| crystal | space group | case | theory | remark | result |
|---|---|---|---|---|---|
| Pd₅Ni | R32, No. 155 | (101̄0) face, 8.1 Å thin film | GAM | - | N(E) within ~0.2 eV of EF 1.676 states/eV per atom; spin polarisation of the electronic states near the Fermi level -77.02 %; largest atomic spin magnetic moment 1.043 μB |
| Ag₄Cu₃ | C2/m, No. 12 | - | DFT-LDA | - | N(E) within ~0.2 eV of EF 0.278 states/eV per atom |
| Mg₄YPt₅ | P4/mmm, No. 123 | (101) face, 9.8 Å thin film | DFT (PBEsol) | - | N(E) within ~0.2 eV of EF 0.342 states/eV per atom |
| SrPd2Ga | P63/mmc | (10-10) surface, 11.3 Å film | DFT (r2SCAN) | - | N(E) within ~0.2 eV of EF 0.524 states/eV per atom |
| PdZrSb₂ | - | (100) slab, thickness t ≈ 8 Å (ordered-cell indices), As substitution at the outermost Sb sites | DFT (r2SCAN) | doubtful | N(E) within ~0.2 eV of EF 0.623 states/eV per atom |
| Rh₂Co₅Ni | R3m, No. 160 | (112̄0) face, 5.1 Å thin film | DFT (PBEsol) | - | N(E) within ~0.2 eV of EF 1.271 states/eV per atom; spin polarisation of the electronic states near the Fermi level -51.89 %; largest atomic spin magnetic moment 1.990 μB |
| Pt₂Pd₇ | P6̄2m, No. 189 | (101̄0) face, 13.1 Å thin film | DFT (r2SCAN) | - | N(E) within ~0.2 eV of EF 1.930 states/eV per atom |
| Zn₂Al₃ | P3̄m1, No. 164 | - | DFT-LDA | - | N(E) within ~0.2 eV of EF 0.371 states/eV per atom |
| Sc₂Hf₂N₃ | C2/m, No. 12 | - | DFT (r2SCAN) | - | N(E) within ~0.2 eV of EF 0.290 states/eV per atom |
| Sc5Pd4Au | P4/mmm | (110) surface, 9.2 Å film | DFT (r2SCAN) | - | N(E) within ~0.2 eV of EF 0.645 states/eV per atom |
| La₅Ag₃ | P4/mmm, No. 123 | (110) face, 8.0 Å thin film | vdW-DF2 | - | N(E) within ~0.2 eV of EF 1.171 states/eV per atom |
| Nb₅Fe | Cmmm, No. 65 | (100) face, 4.5 Å thin film | DFT (PBEsol) | - | N(E) within ~0.2 eV of EF 1.349 states/eV per atom; largest atomic spin magnetic moment 0.000 μB |
| GeSiCSn | Pmm2, No. 25 | (010) face, 5.6 Å thin film | hybrid DFT (HSE06) | - | N(E) within ~0.2 eV of EF 0.310 states/eV per atom |
| IrPt2 | P-3m1 | - | DFT-LDA | - | N(E) within ~0.2 eV of EF 1.515 states/eV per atom; Fermi velocity averaged over the Fermi surface 3.940 10⁵ m/s |
| Mg₂Zn₃Al₂ | C2/m, No. 12 | (110) face, 11.1 Å thin film | WC | - | N(E) within ~0.2 eV of EF 0.354 states/eV per atom |
| Ca₂O₂Cl₃ | C2/m, No. 12 | - | TM | - | N(E) within ~0.2 eV of EF 0.625 states/eV per atom |